Simulation summary

[r2SCAN meta-GGA] Sc5Ga2Sn2 (Cmce, No. 64): absorption of a small sphere in water (400 to 700 nm) = 19 μm²/μm³, absorption of a small sphere in water (700 to 1350 nm) = 5.7 μm²/μm³
[r2SCAN meta-GGA] CdGaSbO5 (C2/c): electron effective mass = 0.27 electron masses
[r2SCAN meta-GGA] Zr3C2 (P-3m1, No. 164): absorption of a small sphere in water (400 to 700 nm) = 15 μm²/μm³, absorption of a small sphere in water (700 to 1350 nm) = 6.6 μm²/μm³
[r2SCAN meta-GGA] Li2CdPb (F-43m, No. 216): reflectance (450 nm) = 65 %, reflectance (550 nm) = 51 %, reflectance (633 nm) = 47 %, reflectance (650 nm) = 47 %
[r2SCAN meta-GGA] HfAg4Zn5 (P4/mmm, No. 123): resistivity times mean free path along worst axis = 16.4 ×10⁻¹⁶ Ω m²
[r2SCAN shifted to the HSE06 gap+SOC] Sr6Bi2SbN (P21/c, No. 14): calculated onset above band gap = 0.02 eV, onset of direct absorption at 10 per μm = 1.71 eV, direct absorption at 589 nm = 25 per μm, efficiency of an ideal solar cell 0.5 μm thick by direct absorption = 22.4 %
[r2SCAN+rVV10 shifted to the HSE06 gap] Ba2MnP2 (Ibam, No. 72): calculated onset above band gap = 0.20 eV, onset of direct absorption at 10 per μm = 1.87 eV, direct absorption at 589 nm = 20 per μm, efficiency of an ideal solar cell 0.5 μm thick by direct absorption = 28.7 %
[r2SCAN+rVV10] C11H12ClO4P (P-1, No. 2): field gradient Vzz (P) = -5.18 ×10²¹ V/m², field gradient's asymmetry (P) = 0.73, field gradient Vzz (Cl) = 34.9 ×10²¹ V/m², field gradient's asymmetry (Cl) = 0.11, quadrupole coupling size (Cl) = 69.0 MHz, highest NQR line (Cl) = 34.6 MHz